According to r²SCAN+rVV10, rhombohedral CsN5Zr4 in R3m has a ρ of 6.72 g/cm³, a formation energy ΔE_cp relative to the most competing phases of 15 meV/atom, a crystal binding energy relative to isolated atoms of 6.57 eV per atom and a total density of states (TDOS) at E_F of 0.06 per eV per atom.
According to r2SCAN, Hf2N in I41/amd has a ρ of 13.21 g/cm³, a formation energy ΔE_cp relative to the most competing phases of 40 meV/atom, a crystal binding energy relative to isolated atoms of 7.16 eV per atom and a total density of states (TDOS) at E_F of 0.43 per eV per atom.
At the r2SCAN level, rhombohedral Ba8O87P16PoTa16 in R3 shows a ρ of 5.53 g/cm³, a formation energy ΔE_cp relative to the most competing phases of 19 meV/atom and a crystal binding energy relative to isolated atoms of 6.41 eV per atom.
According to r²SCAN+rVV10, tetragonal Ag2HgSe4Si in I-4 has a ρ of 6.20 g/cm³, a formation energy ΔE_cp relative to the most competing phases of 20 meV/atom and a crystal binding energy relative to isolated atoms of 3.13 eV per atom.